{"formula": "ZnSiN2 (zinc silicon nitride)", "sg": "No. 160", "case": "(0001)-plane biaxial strain: +1.5%", "xc": "PBEsol+D3(BJ)", "direction-averaged hole mass mh (harmonic mean) [m_e]": 0.516}